Task: estimate the rev-vdW-DF2 result for ZrPtS2Se2 [Pm, #6].
Answer: volume 21.8 Å³/atom

Task: estimate the PBE+D3(BJ) result for normal spinel magnesium orthostannate [Fd-3m, #227].
Answer: volume 11.4 Å³/atom

Q: What does PET-OMAD-S+D3(BJ) (machine-learned potential) give for β-germanium nitride?
A: The volume is 12.2 Å³/atom.

Q: What does MACE-MPA-0+D3(BJ) (machine-learned potential) give for Cd5Hg3SSeTe6 [P1, #1]?
A: The volume is 33.0 Å³/atom.